First-principles data

- hexagonal Zr₅Pb₃ (P6₃/mcm, no. 193), Sc_{Zr} (8-fold site), 1 out of 20: r²SCAN+SOC (remark: doubtful: it includes the strain energy of another functional's geometry) substitution energy E_sub -0.20 eV
- orthorhombic ordered Cd₀.₂₅Mg₀.₇₅Te (Pmm2, no. 25): r2SCAN meta-GGA cell volume per atom 34.1 Å³ per atom